Calculations on stannite-type CuMn2InSe4 in I-42m (-0.75% biaxial strain in the (001) plane) with DFT-r2SCAN yield a frequency of the lowest Γ-point optical mode (negative values denote imaginary frequencies) of 58.71 cm^-1.
With SevenNet-0+D3(BJ) (machine-learned potential), we obtain for AsLiOSr2 in P4/mmm an E_form of -1.75 eV per atom.